formula	space group	case	method	result
Bi2Se (bismuth selenide)	P-3m1	(0001) surface	r2SCAN+rVV10	workfunction 4.97 eV
RhAsSe	R3	-	HSE06	calculated minimum direct band gap 1.54 eV; calculated SOC-corrected band gap 1.09 eV
AgBi2O6 (silver bismuth oxide)	P42/mnm	(110) surface	PBEsol	surface formation energy 0.55 J/m2
TlAgZn2Se4 (thallium silver zinc selenide)	I-42m	neutral thallium vacancy (V_Tl), Tl-rich	r2SCAN	energy of formation 2.85 eV